the reaction AlI3* → AlI2* + I* on Al-terminated Al3Ti(110) precovered with 15.0 F per nm² (1.4 nm² cell) was studied in optB88-vdW//rev-vdW-DF2 (remark: the same calculation in rev-vdW-DF2 missed its lab check on clean surfaces' barriers; the surface itself rearranges; it may split as it lands; the layer has a lower arrangement that the search missed; the layer rearranges into a higher form than its reference, and a lower one may exist; may include a further rebuilding of the surface; only an estimate, as no saddle converged), where its activation barrier from the adsorbed reactant equals 1.29 eV. Within rev-vdW-DF2//r²SCAN+rVV10, the etch step (*N)3Si(OH) + H2O(g) + H2O(g) → (*N)2Si(OH)2 + *NH + H2O(g) (H2O breaking the Si-N back bond, with a second H2O as the proton's relay) on a-Si3N4 with 4.3 NH2/nm² and 4.3 NH/nm² (at the Si atom initially bonded to one O (1.65 Å) and three N (1.74, 1.75, 1.77 Å), 1.75 Å bond cleaved, 1.16 nm² surface cell) (remark: not checked against measurements; its edge-sharing tetrahedra may be unusually reactive; one patch of a glass that a learned potential made; one site of one small amorphous model; the surface is metastable, as it has a lower form) is found to have a reaction energy (from the separated reactants to the separated products) of -0.56 eV, a reaction energy (from the separated reactants to the adsorbed products, before desorption) of -1.01 eV and a desorption energy of the gaseous product of 0.45 eV.